Simulation summary

the gas-phase ion-pair formation e⁻ + HfCl4(NCMe) → HfCl4⁻ + MeCN⁺ + e⁻, NCMe: acetonitrile by B2GP-PLYP-D3(BJ)//ωB97X-D3(BJ) (remark: not checked against measurements) -> thermochemical threshold at 0 K 11.80 eV
reaction CHF$_{2}$CF$_{2}$CH$_{2}$F(g) + e⁻ → CHF$_{2}$CF$_{2}$(g) + CH$_{2}$F⁻(g), parent molecule: 1,1,2,2,3-pentafluoropropane by r2SCAN-D4//ωB97X-D3(BJ) (remark: not checked against measurements) -> thermochemical threshold at 0 K 3.67 eV
gas-phase ion-pair dissociation e⁻ + AsOI → AsO⁺ + I⁻ + e⁻ by CCSD(T)//ωB97X-D3(BJ) (remark: not checked against measurements) -> thermochemical threshold at 0 K 7.43 eV
gas-phase dissociative ionization e⁻ + GeH2Me → GeHMe⁺ + H + 2 e⁻ by PBE0-D3(BJ)//ωB97X-D3(BJ) (remark: not checked against measurements) -> thermochemical threshold at 0 K 10.66 eV
gas-phase DEA reaction RuCl(OH) + e⁻ → Ru(OH)⁻ + Cl by r2SCAN-D4//ωB97X-D3(BJ) (remark: not checked against measurements; a ground state's spin is unsure) -> thermochemical threshold at 0 K 3.33 eV
the gas-phase dissociative electron attachment e⁻ + PtOF2 → PtF2⁻ + O by B2GP-PLYP-D3(BJ)//ωB97X-D3(BJ) (remark: not checked against measurements) -> thermochemical threshold at 0 K -0.79 eV
gas-phase ion-pair formation e⁻ + FeCpH(CO) → FeCp(CO)⁺ + H⁻ + e⁻ by B2GP-PLYP-D3(BJ)//ωB97X-D3(BJ) (remark: not checked against measurements; a ground state's spin is unsure) -> thermochemical threshold at 0 K 8.95 eV
the gas-phase ion-pair formation e⁻ + AsH(OH) → As(OH)⁺ + H⁻ + e⁻ by r2SCAN-D4//ωB97X-D3(BJ) (remark: not checked against measurements) -> thermochemical threshold at 0 K 10.66 eV